Computed values

We ran RPBE+D3(BJ) on Ga2AlAs3 (space group P3m1) (-2.25% biaxial strain in the (0001) plane, other dimensions held) and found that its hole mass (harmonic mean over directions) is 0.158 m_e.
We ran r²SCAN on Li2S3 (lithium trisulfide) (space group #36) and found that its hole mass (harmonic mean over directions) is 1.345 m_e.
When a nanosheet of ordered GeSe0.5Te0.5 is calculated with DFT-LDA, the hole mass (harmonic mean over directions) is 0.174 m_e.
We ran GGA-PBE on Mg2Zn3O5 (space group Imm2) (-4.5% uniaxial strain along [100]) (remark: doubtful) and found that its hole mass (harmonic mean over directions) is 0.780 m_e.
We ran r²SCAN on ordered Cd0.75Zn0.25Se (space group #6) (+2.4% strain along [100], no Poisson relaxation) and found that its hole mass (harmonic mean over directions) is 0.284 m_e, its energy relative to the unstrained cell is 3.967 meV/atom and its uniaxial stress, positive in tension is 2.143 GPa.
When LiCsH2O2 (space group #6) is calculated with GGA-PBE, the hole mass (harmonic mean over directions) is 1.505 m_e.
We ran TPSS on Cd3SSeTe (space group Imm2) (on the lattice of Hg3SSeTe) and found that its hole mass (harmonic mean over directions) is 0.202 m_e.
When SnK2F4 (space group #139) is calculated with GGA-PBEsol, the hole mass (harmonic mean over directions) is 0.421 m_e.
When MoNiPb2O6 (space group #225) is calculated with GGA-PBEsol (remark: doubtful), the hole mass (harmonic mean over directions) is 0.704 m_e.
When ordered Li0.5Na0.5Br (space group #123) is calculated with GGA-PBE (remark: doubtful), the hole mass (harmonic mean over directions) is 1.196 m_e.
We ran GGA-PBEsol on Hf2SrBaO6 (space group #38) (remark: doubtful) and found that its hole mass (harmonic mean over directions) is 1.266 m_e.
When YInF6 (space group P4/mmm) is calculated with r²SCAN (remark: doubtful), the hole mass (harmonic mean over directions) is 3.588 m_e.
We ran GGA-PBE on rhombohedral YOF (space group R-3m) and found that its hole mass (harmonic mean over directions) is 2.683 m_e.
We ran GGA-PBE on Mn2CuLiO4 (space group #2) (remark: doubtful: the gap is so narrow that the bands may be inverted) and found that its hole mass (harmonic mean over directions) is 1.631 m_e.
When SnPtS4 (space group C2/m) (+3% biaxial strain in the (001) plane, other dimensions held) is calculated with GLLB-SC, the hole mass (harmonic mean over directions) is 0.759 m_e.
When TiBaO2S (space group #6) (-0.8% axial strain in the [010] direction) is calculated with DFT-LDA, the hole mass (harmonic mean over directions) is 0.572 m_e, the energy relative to the unstrained cell is 0.297 meV/atom and the uniaxial stress, positive in tension is -0.689 GPa.
We ran GGA-PBE on SnGe2S3 (space group #8) (remark: doubtful: it relaxed to a cell whose proportions differ from the given one's by over 8%) and found that its hole mass (harmonic mean over directions) is 0.284 m_e.
We ran GGA-PBEsol on Ga5InP2As4 (space group #6) and found that its hole mass (harmonic mean over directions) is 0.097 m_e.
When ordered W0.5Mo0.5S2 (space group #6) (biaxial ε∥ = -0.5%, (001) plane) is calculated with GFN1-xTB (tight binding), the hole mass (harmonic mean over directions) is 0.766 m_e, the energy relative to the unstrained cell is 0.574 meV/atom and the mean in-plane stress, positive in tension is -1.084 GPa.
We ran r²SCAN on LiNbO2 (space group P63/mmc) (+3% biaxial strain in the (0001) plane) and found that its hole mass (harmonic mean over directions) is 0.592 m_e, its energy relative to the unstrained cell is 27.95 meV/atom and its mean in-plane stress, positive in tension is 15.26 GPa.
When CdCl2-type magnesium chloride is calculated with DFT-LDA, the hole mass (harmonic mean over directions) is 1.196 m_e.
When Sn2GeSiO8 (space group #6) (biaxial ε∥ = +0.5%, (001) plane) is calculated with r2SCAN+rVV10, the hole mass (harmonic mean over directions) is 1.570 m_e.
We ran GGA-PBEsol on Mg2TlRbF6 (space group #123) (remark: doubtful) and found that its hole mass (harmonic mean over directions) is 1.380 m_e.
When SiO2 (silica) (space group #198) is calculated with SCAN (remark: doubtful), the hole mass (harmonic mean over directions) is 2.861 m_e.